the gas-phase ion-pair formation e⁻ + As(SH) → As⁺ + SH⁻ + e⁻; CCSD(T)//ωB97X-D3(BJ) (remark: not checked against measurements; an atom's spin-orbit lowering may be too small); thermochemical threshold energy at 0 K 9.89 eV
appearance of Cl⁺ from gaseous Si(GeH3)Cl3 under electron impact (co-products: Si(GeH3)Cl2 + 2 e⁻); B2GP-PLYP-D3(BJ)//ωB97X-D3(BJ) (remark: not checked against measurements); thermochemical threshold energy at 0 K 17.42 eV
gas-phase dissociative ionization e⁻ + Cu(acac)(CO) → Cu(acac) + CO⁺ + 2 e⁻, acac: acetylacetonato; B2GP-PLYP-D3(BJ)//ωB97X-D3(BJ) (remark: not checked against measurements); thermochemical threshold energy at 0 K 15.75 eV
electron-induced heterolytic cleavage RuOCl2 → RuCl2⁺ + O⁻ in the gas phase; B2GP-PLYP-D3(BJ)//ωB97X-D3(BJ) (remark: not checked against measurements; a ground state's spin is unsure); thermochemical threshold energy at 0 K 12.97 eV
dissociative electron capture by gaseous CH2FI to give CHFI⁻ and atomic hydrogen; CCSD(T)//ωB97X-D3(BJ) (remark: not checked against measurements); thermochemical threshold energy at 0 K 2.63 eV
gas-phase ion-pair formation e⁻ + ZnCl2(py) → ZnCl(py)⁺ + Cl⁻ + e⁻, py: pyridine; r2SCAN-D4//ωB97X-D3(BJ) (remark: not checked against measurements); thermochemical threshold energy at 0 K 6.81 eV
loss of F⁻ from C5F12 on gas-phase electron attachment to leave neutral CF3CF2CFCF2CF3, parent molecule: perfluoropentane; r2SCAN-D4//ωB97X-D3(BJ) (remark: not checked against measurements); thermochemical threshold energy at 0 K 1.38 eV
gas-phase dissociative ionization e⁻ + IrMeF → IrF + CH3⁺ + 2 e⁻; B2GP-PLYP-D3(BJ)//ωB97X-D3(BJ) (remark: not checked against measurements; includes a large, rough spin-orbit shift; a ground state's spin is unsure); thermochemical threshold energy at 0 K 12.64 eV